DFT results

KBiTi2O6 (space group P1)
functional: DFT (r2SCAN)
net magnetic moment μ: 0.00 μB/atom

BiCl3 (space group P6_3/m)
functional: optB86b-vdW
net magnetic moment μ: 0.00 μB/atom

ScAgGe (space group P-62m)
functional: DFT (r2SCAN)
net magnetic moment μ: 0.00 μB/atom

AgScCl4 (space group P2/c)
functional: r²SCAN+D4
net magnetic moment μ: 0.00 μB/atom

SrCuH (space group Cmcm)
functional: DFT (r2SCAN)
net magnetic moment μ: 0.00 μB/atom

CuAgSn (space group Pnma)
functional: DFT (r2SCAN)
net magnetic moment μ: 0.00 μB/atom

Sr3SnSe2S2 (space group Fmm2)
functional: hybrid DFT (HSE06)
net magnetic moment μ: 0.00 μB/atom

Cs2SiAs2 (space group Ibam)
functional: r²SCAN+rVV10
net magnetic moment μ: 0.00 μB/atom

PbI4 (space group I-42m)
functional: optB86b-vdW
net magnetic moment μ: 0.00 μB/atom

Ge3As4 (space group P-43m)
functional: r²SCAN+rVV10
net magnetic moment μ: 0.00 μB/atom

TlLu2CuTe4 (space group R3m)
functional: r²SCAN+rVV10
net magnetic moment μ: 0.00 μB/atom

hexagonal YPO4 (space group P6222)
functional: DFT (r2SCAN)
net magnetic moment μ: 0.00 μB/atom